Calculated properties

Cd2Zn25 [Cm], large pair separation; r²SCAN; shortest distance between the two Cd atoms: 4.517 Å
Al7CdIn6Mg2Sr4 [C2], two solute atoms near each other; r²SCAN; shortest distance between the two Cd atoms: 3.234 Å
CdSe12Ta5 [Cm], middle pair; rVV10; shortest distance between the two Cd atoms: 4.654 Å
As2CdCu5S6Se2 [P1], two solute atoms near each other; r²SCAN; shortest distance between the two Cd atoms: 3.986 Å
Mg7CdRh4 [C2], middle pair; r²SCAN; shortest distance between the two Cd atoms: 3.799 Å
Hf5CdSi4 [Imma], far pair; r²SCAN; shortest distance between the two Cd atoms: 4.956 Å